{"formula": "N on C's site with added H near the interface of nitrided SiO2 on the polar faces of 4H-SiC", "case": "nitrided SiO₂/4H-SiC interface 1 (Si face, (0001)), 3.8 Å into the 4H-SiC", "xc": "DFT (r2SCAN)", "remark": "one site in one model; a metastable level in HSE06; its depth differs with its charge; the same calculation in HSE06 missed its lab check", "E(+2/+1) − E_V in terms of the 4H-SiC valence band edge [eV]": 1.18, "E(+1/0) − E_V in terms of the 4H-SiC valence band edge [eV]": 0.46}
{"formula": "aluminum", "sg": "No. 225", "case": "silver impurity atom on the (111) facet, unreconstructed vicinal (332), close-packed B-type steps (triangular microfacet), terrace width 13.1 Å, one Ag per 8.5 Å of step length, Ag adatom at an hcp terrace site", "xc": "DFT-PBEsol", "remark": "not checked against measurements; on a coarse k-mesh", "energy above the most favorable adatom position on the terrace [eV]": 0.02}
{"formula": "Si₀.₅Ge₀.₅(100)-(2×1), with one Cl on each dimer atom", "case": "etch step H(g) → H (on its neighbour Si), with the surface's Si-Si parted (the first reaction of H• near the Si-Si back bond of (*Ge)(*GeCl)(*Si)SiCl), lateral cell area of 1.22 nm²", "xc": "transition-state theory on rev-vdW-DF2//r²SCAN+rVV10", "remark": "r2SCAN+rVV10 missed its lab check on barriers; a lower path may exist; another bond may react more easily; one random arrangement of the alloy; semilocal DFT tends to lower or remove radicals' barriers; the saddle may be that of another motion", "log10 of the pseudo-first-order rate constant in s⁻¹ per free site, from the gas at 1 Torr and 25 °C": 5.5, "log10 of the pseudo-first-order rate constant in s⁻¹ per free site, from the gas at 1 Torr and 250 °C": 5.4, "log10 of the pseudo-first-order rate constant in s⁻¹ per free site, from the gas at 1 Torr and 600 °C": 5.4}
{"formula": "(100) silicon substrate, originally bare with buckled dimers in a p(2×2) pattern, that has taken up 0.8 × 10¹⁴ HCl/cm²", "case": "recoil ejection of H from the surface, momentum imparted along the outward normal to H lying 0.49 Å below the uppermost atom and held to the surface by 1 H-Si bond, 1.18 nm² surface cell at 0 K", "xc": "r²SCAN molecular dynamics", "remark": "this method missed its lab check on differences between elements' cohesive energies; from the kinematics of one elastic head-on hit from behind, so not a sputtering threshold", "He ion energy at which the maximum energy transfer equals the threshold recoil energy [eV]": 5.58, "Ne ion energy at which the maximum energy transfer equals the threshold recoil energy [eV]": 19.8, "Ar ion energy at which the maximum energy transfer equals the threshold recoil energy [eV]": 37.4, "Kr ion energy at which the maximum energy transfer equals the threshold recoil energy [eV]": 76.4, "Xe ion energy at which the maximum energy transfer equals the threshold recoil energy [eV]": 119, "min. e-beam energy for threshold recoil [keV]": 1.65}
{"formula": "adsorbed SiH₂Cl on the mixed Ni/Si-terminated (111) surface of NiSi with an ethylcyclopentadienyl (EtCp) precoverage of 1.9 per nm²", "case": "simulation cell of 1.54 nm² in the surface plane", "xc": "optB88-vdW//rev-vdW-DF2", "remark": "the same calculation in rev-vdW-DF2 missed its lab check on clean surfaces", "formation energy relative to SiH₄(g), HCl(g) and H₂(g) [eV]": -1.92}
{"formula": "a-In–Ga–Zn–O with cation ratio In:Ga:Zn = 1:3:2", "case": "Ga atom (bonded to 4 O; 3.29 Å from the defect) at interstitial H (charge -1; as H on metal; nearest metals Ga at 1.6 Å, Zn at 1.8 Å, Ga at 3.1 Å, In at 3.2 Å and Ga at 3.3 Å)", "xc": "DFT (r2SCAN)", "remark": "not checked against measurements; a learned potential made the glass; usually not the lowest form at this charge; without the cell's charged background, about 0.2 eV higher per unit of positive charge; with the core hole its sign may differ", "initial-state chemical shift of the Ga 1s binding energy from its mean in the defect-free film [eV]": -0.25, "change in the atom's initial-state Ga 1s binding energy on introducing the defect [eV]": -0.09}
{"formula": "Sc-doped anatase TiO₂ with 2 Sc substituting for Ti and 1 oxygen vacancy per 24 formula units", "case": "most stable of the configurations tested, unstressed", "xc": "DFT (LDA)", "remark": "the same calculation in r2SCAN+rVV10 missed its lab check; these methods wrongly put other TiO2 phases below rutile", "energy with the rutile phase taken as zero [meV per formula unit]": -41.2}
{"formula": "wet chemical oxidation of the Zn-Se bond in ZnSe (cluster model Zn(OH)(H₂O)₂-SeH) by aqueous Br₂", "case": "1 M etchant, +3 explicit H2O, multi-step oxidation", "xc": "B3LYP-D4/C-PCM", "remark": "this method missed its lab check; the metal has fewer neighbors than in many solids, so may react far more easily than its film; the metal may hold too few waters; ωB97M-V's barriers on metals are below measured ones", "Gibbs free energy at 25 °C of the upper point relative to the lower point (points taken from the ωB97M-V barrier) [kJ/mol]": 0.2}